r2SCAN meta-GGA run on boron arsenide (space group #216), sheared along [11-2] on the (111) plane with hydrostatic pressure held at 4 GPa, remaining stresses relaxed, stress and strain referenced to the hydrostatically compressed crystal (remark: not checked against measurements; another distortion may set in much earlier) finished: τ_ideal (true shear stress, first peak) = 21.6 GPa, critical engineering shear strain at the stress peak = 49 %